Computed values

| Formula | Symmetry | Functional | Density [g/cm3] | Cohesive energy [eV atom⁻¹] |
|---|---|---|---|---|
| double perovskite Cs2NaScCl6 | Fm-3m | DFT-r2SCAN | 3.13 | 3.83 |